Cr3As (Pm-3n) by rSCAN -> density of states within about 0.2 eV of the Fermi level 0.763 states/eV per atom
Pb5Ge3O8 (I4mm, No. 107) by DFT-LDA -> calculated smallest direct gap 1.163 eV
InSnO3 (P-31m, No. 162) by AM05 -> hole mass (harmonic mean over directions) 0.811 m_e
LaCe5IrSe2 (Amm2, No. 38) by MACE-MPA-0 (machine-learned potential) -> shear modulus (Hill average) 25.89 GPa, Young's modulus (Hill average) 66.32 GPa, Poisson's ratio (Hill average) 0.281, longitudinal speed of sound in a polycrystal 3.144 km/s, transverse speed of sound in a polycrystal 1.736 km/s, elastic Debye temperature 195.5 K